With r2SCAN meta-GGA, we obtain for an N dangling bond (two Si back-bonds) carrying added H in the interface region of Si3N4 on polar Al0.25Ga0.75N (1.8 Å from the N-face Al0.25Ga0.75N (000-1) interface (interface 2) into the amorphous Si3N4) (remark: one site in one model; a lower structure may be missing; the defect moves or rebonds away from this site; not checked against measurements) an Eb (>0 bound) vs. interstitial H at 5.7 Å in a-Si3N4, EF = E_CBM(Al0.25Ga0.75N) of 0.08 eV.